platinum silicide (Pt2Si3) (P6_3/mmc), under an applied pressure of 4 GPa; LAK; volume 15.7 Å³/atom
intermetallic Sc6Zn5In (Cmmm); DFT (r2SCAN); volume 19.2 Å³/atom
lead cadmium oxide (Pb2CdO3) (I4/mmm); vdW-DF-C09; volume 16.4 Å³/atom
intermetallic Ta9Ir (C2/m); DFT (PBEsol); volume 17.2 Å³/atom